Se for Ge in the film (site 3, with 4 Ti and 3 Si as neighbours) at a contact of amorphous Ti0.50(Si,Ge)0.50 on Si0.5Ge0.5, wide sample 3 by HSE06 + spin-orbit coupling → segregation energy ΔE_seg vs. bulk -2.02 eV, electron SBH shift -0.025 eV
Si²⁺–O–Si⁴⁺ diffusion path of Sb across bridge #5 (130° angle at O) at the Si(111)–SiO₂ interface (model A) with -1.2% applied strain by HSE06 (VASP, on relaxed structures, arrangements: 3, test path: True) → activation energy for migration 0.48 eV
chemisorbed oxygen on Nb(110) dosed at 350 K with 1.3 L of O₂ by BEEF-vdW (VASP) → incremental adsorption energy per atom for the last O atoms -4.54 eV, average oxygen chemisorption energy -4.58 eV
O2 on Ir(111), with oxygen at 3/8 ML, beside the pair by the mean of r2SCAN and BEEF-vdW → O₂ dissociation activation energy Ea 0.25 eV, E_ads(O₂, dissociative) -1.69 eV, work function prior to adsorption of O₂ 6.06 eV
clean Mo Σ3(111) GB by LDA (CP2K, unrelaxed, basis: double-ζ polarised, f shell: True, mesh ang: 28, reach ang: 12, transmission mesh ang: 130) → specific resistance 0.801 fΩ m²
C-for-Ge substitution at plane 2, site 2 (2 Ge + 2 Si coordination) in a-Ti₀.₆₂(Si,Ge)0.38-on-Si₀.₅Ge₀.₅ contact sample 1 by DFT (r2SCAN) → excess volume introduced by the dopant -17.6 Å3, energy change remaining after removal of the dopant -0.00015 eV, magnitude of the volume change remaining once the dopant is removed 0.25 Å3
O jump around site 58 (∠Si–O–Si = 127° and 158°) along O–V–CH₂ (V substituting for Si⁴⁺ and CH₂ for O) in amorphous SiO₂ with one oxygen vacancy by PET-MAD (a learned potential) → activation energy for migration 0.13 eV
(HO)3Si-OSiH3 by ωB97M-V (Psi4, def2-TZVPD, basis: jun-cc-pV(Q+d)Z) → dissociation energy of the Si–O bond 6.163 eV
Ga for Si in plane 1 (site 5, with 2 Ti and 3 Si as neighbours) at a contact of amorphous Ti0.50Si0.50 on Si, wide sample 9 by HSE06 + spin-orbit coupling → segregation energy ΔE_seg vs. bulk -1.48 eV, electron SBH shift 0.042 eV
Si₀.₅Ge₀.₅/amorphous Ni₀.₅₀(Si,Ge)0.50 interface (sample 4) with P in place of Si at site 1 of layer 2 (neighboring atoms: 3 Ge and 1 Si) by r2SCAN (VASP, relaxed, k points: 4) → segregation energy ΔE_seg vs. bulk -1.03 eV, electron SBH shift -0.303 eV, excess volume introduced by the dopant 0.0106 Å3
oxygen on Re(0001) at +2% strain by the mean of r2SCAN and BEEF-vdW → Ead of O at 1/4 ML coverage -3.70 eV, Δφ(θ = 1/4 ML) 0.09 eV, ΔE for exchanging the top two layers in the presence of oxygen 0.00 eV per atom
Be diffusion step along O-Si⁴⁺-O in a-SiO₂ (model A, site 105, θ(Si-O-Si) = 148°, 156°) by hybrid DFT (HSE06) → defect formation energy E_form, taking the atom in crystalline silicon as the reference -1.17 eV
Cu Σ11(113) GB + V_Cu (tight site, 2× cell) by LDA (CP2K, on a learned potential's structure, mesh ang: 28, transmission mesh ang: 130) → specific resistance 0.209 fΩ m²
H hopping along Si⁰-Si²⁺-O at a thick Si(001)/SiO2 interface, model H (entry 20: Si-Si 2.41 Å, Si-O-Si 140°) with charge +1 by r2SCAN (CP2K, relaxed) → formation energy ΔEf w.r.t. the atom in c-Si and a host carrying the same net charge -1.24 eV
P-doped a-Hf₀.₅₀Si₀.₅₀/Si contact (sample 3, dopant on Si site 1 in plane 4, with 4 Si neighbors) by DFT (r2SCAN) → excess volume introduced by the dopant 1.47 Å3, energy change remaining after removal of the dopant 0.00024 eV, magnitude of the volume change remaining once the dopant is removed 0.27 Å3
Sb for Si in plane 4 (site 1, with 3 Ge and 1 Si as neighbours) at a contact of amorphous Ti0.50(Si,Ge)0.50 on Si0.5Ge0.5, sample 7 by DFT (r2SCAN) → excess volume introduced by the dopant 8.83 Å3, energy change remaining after removal of the dopant 1e-05 eV, magnitude of the volume change remaining once the dopant is removed 0.065 Å3
a Σ3(112) grain boundary in W with C in hole 1, in a 2-fold cell by HSE06 (our DFT code, on a learned potential's structure, mesh ang: 24) → segregation energy per point defect -1.85 eV
P-for-Ge substitution at plane 2, site 1 (2 Ge + 2 Si coordination) in a-Ti₀.₅₀(Si,Ge)0.50-on-Si₀.₅Ge₀.₅ contact sample 2 by a tunnelling model on r2SCAN (VASP, relaxed) → log base 10 of the area-specific contact resistance in Ω cm² -9.29
B-doped a-Ti₀.₅₀Si₀.₅₀/Si contact (sample 5, dopant on Si site 1 in plane 3, with 4 Si neighbors) by HSE06 + spin-orbit coupling → segregation energy ΔE_seg vs. bulk -1.29 eV, electron SBH shift 0.457 eV
Ir Σ11(113) GB + P_Ir at the loose site by HSE06 (VASP, on a learned potential's structure, coarse mesh) → segregation energy per point defect -1.56 eV, grain boundary formation energy -1.34 J/m²
Σ3(111) boundary in tungsten containing an interstitial hydrogen impurity at site 1 by r2SCAN (our DFT code, on a learned potential's structure, mesh ang: 32) → segregation energy per point defect -1.12 eV, grain boundary formation energy 1.62 J/m²
adsorbed oxygen on a single-layer Ru skin on Rh(111) (slab strained by +0.7%) by HSE06 (VASP, free layers: 2, k points: 12, layers: 4) → differential O adsorption energy from 1/2 to 1 ML -1.84 eV
O/Al/Pd/Al(111) at +2% strain by the mean of r2SCAN and BEEF-vdW → Ead of O at 1/4 ML coverage -4.42 eV, energy of adsorption of additional oxygen from 1/4 up to 1/2 monolayer coverage -4.77 eV, differential O adsorption energy from 1/2 to 1 ML -5.50 eV, Δφ(θ = 1/4 ML) 0.04 eV, ω⊥ of adsorbed O at θ = 1/4 ML 420 1/cm, ΔE for exchanging the top two layers in the presence of oxygen 2.5 eV per atom
the insertion of SnF2 into H3Si-F by CCSD(T) at the basis limit → binding energy of the pre-reaction complex 36.17 kJ/mol, barrier to insertion 163.24 kJ/mol, energy of reaction 86.62 kJ/mol